When the (0001) surface of Ba8Pt8WTe7O48 (P312) is calculated with DFT (r2SCAN), the specific surface energy is 0.88 J/m2.